Calculated properties

ZnBeSi$_{2}$N$_{4}$ (I$\bar{4}$)
functional: HSE06 with spin-orbit coupling where it matters, over all directions
effective mass of electrons: 0.42 mₑ

beta-SnB$_{4}$O$_{7}$
functional: HSE06 with spin-orbit coupling where it matters, over all directions
effective mass of electrons: 0.65 mₑ

SrBi2O6 (P-31m)
functional: HSE06 with spin-orbit coupling where it matters, over all directions
effective mass of electrons: 0.43 mₑ

Mg$_{4}$ZnO$_{5}$ (C2/m)
functional: HSE06 with spin-orbit coupling where it matters, over all directions
effective mass of electrons: 0.35 mₑ

Bi$_{2}$Ge$_{2}$Se$_{5}$ (P$\bar{3}$m1)
functional: r²SCAN, over all directions
effective mass of electrons: 0.19 mₑ